Rb2Au4Cd5 (Fmmm, #69) by r2SCAN, with independent particles => film extinction coefficient at 193 nm 0.93, optical constant n of the film at a wavelength of 193 nm 0.82
Sc2Zr2Co2In5 (P2/m, #10) by r2SCAN => volume 20 Å³/atom
Ba8Pt3P (R-3m, #166) by r2SCAN => ρ_calc 5.03 g/cm³, energy above the convex hull of competing phases 36 meV atom⁻¹, crystal binding energy relative to isolated atoms 3.83 eV per atom, density of states at the Fermi level 0.56 per eV per atom
PdCrSbO6 (P4_2nm, #102) by r2SCAN+U => ΔEf -1.5 eV per atom
Ti5NbC3 (C2/m, #12) by r2SCAN+rVV10 => modulus of elasticity in shear 68 GPa, Young modulus 177 GPa
ZrTi2N4 (Cmcm, #63), (011) face by r2SCAN => work function Φ 5.7 eV
ternary skutterudite Ge3Ir2S3 (R-3, #148) by phonons at Γ and the response to a field (r2SCAN) => total (electronic + ionic) dielectric constant passed to AMSET 16.9, effective polar optical phonon energy 29 meV
Hf3ZrN4 (Pm-3m) by r2SCAN => phonon-limited resistivity at room temperature along the most conductive direction (r2SCAN) 15.06 μΩ-cm, ratio of the largest to the smallest principal resistivity calculated with r2SCAN 1.00, r2SCAN electron-phonon resistivity at 77 K in the Ziman approximation 1.95 μΩ-cm, temperature coefficient of resistivity (TCR) due to electron-phonon scattering at room temperature, calculated with r2SCAN 0.406 % per K, Drude relaxation time at room temperature (r2SCAN) 3.9 fs, plasma energy ħω_p (r2SCAN) 9.14 eV